The (La<sub>Zr</sub>–Si<sub>Hf</sub>) defect complex in ordered Hf<sub>0.5</sub>Zr<sub>0.5</sub>O<sub>2</sub> (Pc, #7) (polar orthorhombic phase, Hf and Zr in alternate (001) planes, charge 0, spin 1/2, about C1 symmetry, nucleus: La with 8 O at 2.31 to 2.72 Å, part of the defect, 4.41 Å from the atom with the most spin) was studied in hybrid DFT (HSE06) (remark: a lower, rearranged state exists; the isotropic part lacks core polarization), where its principal ¹³⁹La hyperfine value (smallest in size) equals -0.04 MHz, its principal ¹³⁹La hyperfine value (middle in size) equals -0.62 MHz and its principal ¹³⁹La hyperfine value (largest in size) equals -0.85 MHz.